Computed values

formula & symmetry & case & experiment & functional & remark & result \\
\hline
ZrS$_{2}$ (zirconium sulfide) & P6$_{3}$/mmc, hexagonal & 2D sheet, 4-layer & bulk ZrS2 (P-3m1): band gap 1.82 eV & PBE+D3(BJ) & doubtful: the gap is so narrow that the bands may be crossed or inverted & calculated electronic band gap 0.11 eV \\
(1 0 0)-oriented PbGeSSe surface & Pmn2$_{1}$, orthorhombic & d$_{slab}$ = 8.0 Å & - & PBEsol & - & VBM depth below vacuum 4.65 eV \\
PbSnS$_{2}$ (lead tin sulfide) & R$\bar{3}$m, rhombohedral & (10$\bar{1}$0) slab, d$_{slab}$ = 6.0 Å & - & PBE & - & electron affinity 4.03 eV \\
TiCo intermetallic & Pm$\bar{3}$m, cubic & (1 1 0) slab, d$_{slab}$ = 6.2 Å & - & MEAM (force field) & - & E$_{surf}$ 2.86 J/m2 \\
(11$\bar{2}$0)-oriented Pb$_{2}$STe surface & P3m1, trigonal & d$_{slab}$ = 8.6 Å & - & LDA & - & VBM depth below vacuum 4.71 eV \\
PtNiSi$_{2}$ (platinum nickel silicide) & Pmn2$_{1}$, orthorhombic & - & - & PBEsol & - & average volume per atom 13.4 A^3/atom \\
α-MoCl3 & C2/m & - & - & HSE06@PBE & - & calculated electronic band gap 1.54 eV \\
ZrBa$_{2}$Si$_{2}$O$_{8}$ & P4bm, tetragonal & - & - & LDA & - & conduction-band effective mass 0.51 m0 \\
Ga$_{2}$Al$_{2}$P$_{3}$As & Amm2, orthorhombic & - & - & r2SCAN & - & average volume per atom 21.1 A^3/atom \\
beta-GaS & - & 2D sheet, 2-layer & - & PBE & - & electron affinity 3.88 eV \\
(11$\bar{2}$0)-oriented B$_{2}$NP surface & R3m, rhombohedral & d$_{slab}$ = 5.8 Å & - & HSE06 & - & calculated electronic band gap 2.03 eV \\
2H-SiC & - & C$_{\mathrm{Si}}$[0], 48-atom supercell at -0.75% equibiaxial strain parallel to (0001), Si-rich growth conditions & - & LDA & doubtful: it includes the strain energy of another functional's geometry & energy of formation 4.02 eV \\